According to HSE06+D3, krypton [No. 194] has a volume of 55.8 Å³/atom.

According to SevenNet-l3i5 (machine-learned potential), BaIn2SnO6 [No. 146] has a C44 of 37.61 GPa, a VRH Poisson's ratio of 0.327, a polycrystalline longitudinal elastic wave velocity vl of 5.194 km/s, a shear sound speed (polycrystalline) of 2.635 km/s and a ΘD (elastic) of 358.3 K.

At the DFT (r2SCAN) level, GaAl3N3P [No. 38] (-0.5% uniaxial strain along [010]) shows a longest P bond length in the first coordination shell of 2.217 Å and an avg. transverse strain εT of 0.129 %.

According to DFT-PBEsol, LaAlSeS [No. 6] (+1.6% biaxial strain in the (001) plane) has a volume of 23.3 Å³/atom.

At the DFT-PBEsol level, indium nitride [No. 187] shows an electronic density of states near the Fermi level (within about 0.2 eV) of 0.190 states/eV per atom and a Fermi velocity averaged over the Fermi surface of 3.905 10⁵ m/s.

According to DFT-PBEsol, GaPV2O8 [No. 12] has a volume of 10.9 Å³/atom.

According to DFT (r2SCAN), Al6P5As [No. 115] (-1.6% uniaxial strain along [001]) has an avg. transverse strain εT of 0.533 %.

According to DFT (r2SCAN), In3BN2P2 [No. 6] has an average distance from the In site to its first coordination shell of 2.252 Å.

At the DFT (r2SCAN) level, LaAuCdSb2 [No. 156] shows a density of 7.678 g/cm3, a ⟨dNN⟩ of 2.880 Å, an a of 4.685 Å, a lattice parameter c of 7.873 Å and a mean bond length between the Cd site and its 4 nearest neighbours of 2.878 Å.

According to DFT (LDA), Mg4RhCu [No. 97] (remark: doubtful: it includes the strain energy of another functional's geometry) has a formation energy of -0.28 eV/atom.

According to DFT (r2SCAN), TiSi4TaC6 [No. 156] (+1.2% biaxial strain in the (10-10) plane) has a volume of 11.6 Å³/atom.

At the SCAN level, Ni3PdCd8 [No. 221] (remark: doubtful) shows an electronic density of states near the Fermi level (within about 0.4 eV) of 0.432 states/eV per atom.

According to DFT (r2SCAN), Al4P3N [No. 160] has a volume of 17.8 Å³/atom.

According to r2SCAN-L, SrPdSb [No. 187] (+3% uniaxial strain along [1-100]) has a theoretical energy band gap of 0.00 eV.

According to DFT-PBEsol, NaRbKAs [F-43m] has a theoretical energy band gap of 0.00 eV.

According to DFT-PBEsol, ordered MgSe0.5S0.5 [No. 156] (1 + 1 superlattice) has a mean phonon thermal conductivity κph at a temperature of 300 K of 13.72 W/(m K), a κL perpendicular to c at room temperature of 14.98 W/(m K), a c-axis component of the lattice thermal conductivity tensor at room temperature of 11.19 W/(m K) and an average κL at room temperature (isotopically pure) of 14.46 W/(m K).

According to PET-OMAD-S (machine-learned potential), TaPd [No. 123] has a C44 of 116.3 GPa, a VRH Poisson's ratio of 0.297, a polycrystalline longitudinal elastic wave velocity vl of 4.561 km/s, a shear sound speed (polycrystalline) of 2.451 km/s and a ΘD (elastic) of 325.1 K.

According to DFT (LDA), Ta3PtN [No. 221] has a theoretical energy band gap of 0.00 eV.

According to EAM (force field), Cu2Au2Ag [No. 15] (+0.75% biaxial strain in the (001) plane) has a lowest ω_opt(Γ) (< 0 if imaginary) of 45.79 1/cm.

According to optB88-vdW, Sc3N2 [No. 164] has a volume of 14.1 Å³/atom.

According to DFT (r2SCAN), NaScCuAgCl6 [No. 146] (remark: doubtful) has an electron effective mass m* of 3.08 m_0.

According to PBEsol+D3, In4Al4SbAs7 [R3m] (remark: doubtful: it includes the strain energy of another functional's geometry) has a formation energy of -0.26 eV/atom.

According to DFT-PBEsol, Ba2HfO4 [No. 139] (on the lattice of Ba2GeO4) (remark: without LO-TO splitting) has a highest optical phonon frequency at Γ of 698 1/cm.

At the DFT (r2SCAN) level, PbSiGe6 [I-4] (+1% biaxial strain in the (001) plane) shows an ε⊥ (normal to the (001) plane) of -0.760 %.

At the SOGGA level, Cd3SSe2 [No. 156] shows a volume of 26.8 Å³/atom.

At the DFT (r2SCAN) level, In2As2STe5 [R3m] (remark: doubtful: the gap is so narrow that the bands may be inverted) shows a mh* (harmonic average over directions) of 0.624 m_0.

At the DFT (LDA) level, HfZrSe2Te2 [No. 164] shows an electronic density of states near the Fermi level (within about 0.2 eV) of 0.291 states/eV per atom.

At the AM05 level, InAgZn [No. 187] shows a volume of 18.7 Å³/atom.

According to DFT (r2SCAN), CuCd2InSe4 [No. 8] (-1% biaxial strain in the (010) plane) has a lowest ω_opt(Γ) (< 0 if imaginary) of 35.82 1/cm.

At the DFT-PBEsol level, sulvanite-type copper vanadium telluride [No. 215] shows a bulk elastic modulus of 35 GPa.

According to hybrid DFT (HSE06), Ca2PtGaN [No. 123] has a bulk elastic modulus of 75 GPa.

At the PET-MAD-S 1.6 (machine-learned potential) level, HfNb2N [No. 129] (+1% biaxial strain in the (001) plane) shows an energy difference ΔE with respect to the unstrained lattice of 2.199 meV atom⁻¹ and an average in-plane stress (tensile positive) of 2.294 GPa.